Calculated properties

Crystal	Space group	System	Functional	Result	measured
TiNaSbO₅	Cc	-	r2SCAN	density 4.26 g/cm³; energy above competing phases 162 meV/atom; cohesive energy 5.02 eV/atom	-
Nb₂NaS₄	P2/m	-	LDA	density 4.16 g/cm³; states at Fermi level 0.43 per eV per atom	-
Sb₂AsS₂	C2/m	-	optB86b-vdW	density 5.23 g/cm³; energy above competing phases 1 meV/atom	density 5.21 g/cm³ (pääkkönenite, X-ray density)
PdCaBr₆	R-3	-	rev-vdW-DF2	density 4.62 g/cm³	-
Ti₂PbBaO₆	I4mm	without spin polarization	r2SCAN	density 6.84 g/cm³; cohesive energy 6.10 eV/atom	-
HgI₄	P-4m2	-	r2SCAN	density 5.11 g/cm³; energy above competing phases 71 meV/atom; cohesive energy 1.25 eV/atom; states at Fermi level 0.18 per eV per atom	-
magnesium hexafluorotitanate	Fm-3m	-	r2SCAN	density 2.72 g/cm³; energy above competing phases -60 meV/atom; cohesive energy 5.22 eV/atom	-
Co₃Y₃Si₇	Amm2	-	r2SCAN	density 5.16 g/cm³; energy above competing phases 6 meV/atom; cohesive energy 5.25 eV/atom; states at Fermi level 0.43 per eV per atom	-
Dy₂O₂Se	P-3m1	-	r2SCAN	density 8.43 g/cm³; energy above competing phases -98 meV/atom	-
Hg₂GeS₄	I-4	-	r2SCAN	density 5.95 g/cm³; energy above competing phases 12 meV/atom; cohesive energy 2.67 eV/atom	-
Cu₂ThSi₂	I4/mmm	-	r2SCAN	density 8.35 g/cm³; energy above competing phases -77 meV/atom; cohesive energy 5.21 eV/atom; states at Fermi level 0.27 per eV per atom	-
cesium hexafluorostannate	Fm-3m	-	r2SCAN	density 4.30 g/cm³; cohesive energy 4.10 eV/atom	-
TaSrO₃F	Cmc2₁	-	r2SCAN	density 6.66 g/cm³; energy above competing phases 40 meV/atom; cohesive energy 6.68 eV/atom	-
Ba₂B₆O₁₃H₄	P2₁	-	r2SCAN	density 3.69 g/cm³; energy above competing phases -9 meV/atom; cohesive energy 5.94 eV/atom	-
InAuMg₂	F-43m	-	r2SCAN	density 7.68 g/cm³; energy above competing phases 184 meV/atom; cohesive energy 2.53 eV/atom; states at Fermi level 0.32 per eV per atom	-
Bi₂Pd₂Ca	P4/nmm	-	r2SCAN	density 8.96 g/cm³; energy above competing phases 76 meV/atom; cohesive energy 3.51 eV/atom; states at Fermi level 0.412 per eV per atom	-
Ga6S7	P-3m1	-	r2SCAN	density 3.73 g/cm³; cohesive energy 3.66 eV/atom	-
SnSrTl₂Se₃	R3m	-	r2SCAN+rVV10	density 6.70 g/cm³; cohesive energy 3.56 eV/atom	-
BaGeSi	P3m1	-	r2SCAN	density 4.92 g/cm³; energy above competing phases 47 meV/atom; cohesive energy 4.02 eV/atom; states at Fermi level 0.16 per eV per atom	-
Tl2(C3H6)(B12H12)	P1	-	r2SCAN+rVV10	density 3.03 g/cm³; energy above competing phases 45 meV/atom; cohesive energy 4.33 eV/atom	-
Y₂SiCl₂	P-3m1	-	r2SCAN+rVV10	density 3.53 g/cm³; energy above competing phases -18 meV/atom; cohesive energy 5.09 eV/atom	-
ScMgZr2	P4mm	-	r2SCAN	density 4.48 g/cm³; cohesive energy 4.27 eV/atom; states at Fermi level 1.106 per eV per atom	-
LiTlSb2	P4/mmm	-	r2SCAN+rVV10	density 7.49 g/cm³; cohesive energy 2.59 eV/atom; states at Fermi level 0.297 per eV per atom	-
PtLi	P6₃/mmc	-	r2SCAN	density 12.31 g/cm³; energy above competing phases 6 meV/atom	-
CuSr₂LiH₆	I4/mmm	without spin polarization	r2SCAN+rVV10	density 3.93 g/cm³; cohesive energy 2.87 eV/atom	-
Tl₂LuLi	Fm-3m	-	r2SCAN	density 10.51 g/cm³; energy above competing phases 8 meV/atom; cohesive energy 2.84 eV/atom; states at Fermi level 0.24 per eV per atom	-
orthorhombic calcium tin oxide	-	-	r2SCAN	density 5.55 g/cm³; energy above competing phases -24 meV/atom; cohesive energy 5.27 eV/atom	density 5.572 g/cm³ (perovskite type, X-ray cell volume)
NaSbP₂Se₆	R3	-	r2SCAN	density 4.07 g/cm³; cohesive energy 2.96 eV/atom	-
NbK₃O₂Br₄	Amm2	-	r2SCAN+rVV10	density 3.63 g/cm³; energy above competing phases 53 meV/atom; cohesive energy 4.20 eV/atom	-
BaHf2N3	I4/mmm	-	PBEsol	density 9.56 g/cm³; states at Fermi level 0.51 per eV per atom	-
lead(II) sulfide	P4/m	-	r2SCAN	density 6.79 g/cm³; cohesive energy 3.48 eV/atom	PbS (Fm-3m): cohesive energy 574.2 kJ/mol (298 K); PbS (cubic, Fm-3m): density 7500 kg/m³ (299 K)
Pt₂NdO₄	I4₁/a	-	r2SCAN+rVV10	density 11.28 g/cm³; energy above competing phases -31 meV/atom; states at Fermi level 0.40 per eV per atom	-